DFT results

Calculations on Al2Ga2BAs5 (R3m) (under biaxial strain of +1% in the (10-10) plane) with DFT (PBEsol) yield a lowest Γ-point phonon frequency excluding acoustic modes (imaginary reported as negative) of 44.15 cm-1.
With DFT (PBEsol), we obtain for SrSb2SnO6 (R3) (at 4 GPa) a lowest Γ-point phonon frequency excluding acoustic modes (imaginary reported as negative) of 102.6 cm-1, a mean electronic dielectric constant ε∞ of 5.638, a long-wavelength index of refraction (isotropic average) of 2.374 and a Δn (ne − no) of -0.159.
Calculations on GaIrRuCa2Si (Pmm2) (under +6.75% shear between [010] and [100]) with PET-MAD-S 1.6 (machine-learned potential) yield a lowest Γ-point phonon frequency excluding acoustic modes (imaginary reported as negative) of 123.3 cm-1.
Calculations on Al7P2As2Sb3 (I-4m2) with r2SCAN meta-GGA yield a lowest Γ-point phonon frequency excluding acoustic modes (imaginary reported as negative) of 50.80 cm-1, an average lattice thermal conductivity at 300 K of 30.30 W/(m·K) and a Tr(κL)/3 at 300 K with zero isotopic mass variance of 30.77 W/(m·K).
With HSE06 hybrid DFT, we obtain for Al2Cs2P2S (C2/m) (under biaxial strain of -2% in the (001) plane) a lowest Γ-point phonon frequency excluding acoustic modes (imaginary reported as negative) of 49.23 cm-1.
Calculations on InZnCoZr (F-43m) with SevenNet-l3i5 (machine-learned potential) yield a lowest Γ-point phonon frequency excluding acoustic modes (imaginary reported as negative) of 102.8 cm-1.
Calculations on Zn2Ca2Eu (Cmmm) with HSE06 hybrid DFT yield a lowest Γ-point phonon frequency excluding acoustic modes (imaginary reported as negative) of 58.47 cm-1.
With HSE06 hybrid DFT, we obtain for EuAl2GaSi (I4mm) a lowest Γ-point phonon frequency excluding acoustic modes (imaginary reported as negative) of 103.1 cm-1.
With r2SCAN meta-GGA, we obtain for Au3Cd2 (I4/mmm) a lowest Γ-point phonon frequency excluding acoustic modes (imaginary reported as negative) of 47.54 cm-1.
Calculations on In3AlP3Sb (Pm) with r2SCAN meta-GGA yield a lowest Γ-point phonon frequency excluding acoustic modes (imaginary reported as negative) of 48.44 cm-1.
Calculations on RuWTi2 (Fm-3m) with HSE06 hybrid DFT yield a lowest Γ-point phonon frequency excluding acoustic modes (imaginary reported as negative) of 154.9 cm-1.
With DFT (PBEsol), we obtain for PtRb2Se2 (Immm) (under biaxial strain of +2.4% in the (100) plane) a lowest Γ-point phonon frequency excluding acoustic modes (imaginary reported as negative) of 47.61 cm-1, a mean electronic dielectric constant ε∞ of 5.961 and a long-wavelength index of refraction (isotropic average) of 2.442.
Calculations on LiBC4As4 (P-43m) with r2SCAN+D3(BJ)-ATM yield a lowest Γ-point phonon frequency excluding acoustic modes (imaginary reported as negative) of -25.41 cm-1, a mean electronic dielectric constant ε∞ of 3.322, a long-wavelength index of refraction (isotropic average) of 1.823 and a Δn (ne − no) of 0.000.
Calculations on ReBa2H7 (Cm) (under biaxial strain of +0.8% in the (001) plane) with r2SCAN meta-GGA yield a lowest Γ-point phonon frequency excluding acoustic modes (imaginary reported as negative) of -45.12 cm-1, a mean electronic dielectric constant ε∞ of 4.165 and a long-wavelength index of refraction (isotropic average) of 2.041.
With DFT (PBEsol), we obtain for Pd2Al (I4/mmm) (using the AlAu2 cell parameters) a lowest Γ-point phonon frequency excluding acoustic modes (imaginary reported as negative) of 94.20 cm-1.
Calculations on Nb5V (Cmmm) (pressure: 7.5 GPa) with MACE-MPA-0 (machine-learned potential) yield a lowest Γ-point phonon frequency excluding acoustic modes (imaginary reported as negative) of 120.5 cm-1.